First-principles data

Task: estimate the r2SCAN+rVV10 result for C3H5LiO4 in P21/c.
Answer: energy above the convex hull 155 meV per atom, cohesive energy of the solid 4.61 eV atom⁻¹ and D_calc 1.58 g/cm³